| Crystal | System | Functional | Remark | Nuclear quadrupole interaction constant C_Q(¹¹⁵In) [MHz] |
|---|---|---|---|---|
| InGaZnO₄ (amorphous, low density, 5.24 g/cm³) | In atom (bonded to 5 O; 3.96 Å from the defect) at an O vacancy holding one H (charge -1; as H on metal; the missing O was bonded to 1 In, 1 Ga and 1 Zn; nearest metals In at 1.5 Å, Ga at 1.7 Å, Zn at 1.9 Å, Zn at 3.4 Å and Zn at 3.4 Å) | LAK on r²SCAN geometries | such values missed their lab check, which had only other elements; a learned potential made the glass; metals trap two of the electrons, and in HSE06 such forms are almost never as stable as charge +1 | -162 |